DFT results

The O_i–O_i complex in monoclinic HfO2 (P21/c, #14) (charge +1, spin 1/2, about C1 symmetry, nucleus: O with 3 Hf at 2.05 to 2.11 Å and 1 O at 2.25 Å, 2.25 Å from the atom with the most spin) was studied in HSE06, where its oxygen-17 hyperfine interaction tensor eigenvalue closest to zero equals -5.87 MHz, its intermediate-magnitude principal value of the ¹⁷O hyperfine tensor equals -6.25 MHz, its oxygen-17 hyperfine interaction tensor eigenvalue farthest from zero equals -64.1 MHz and its core-polarization contribution to the ¹⁷O isotropic hyperfine coupling constant equals 16.3 MHz.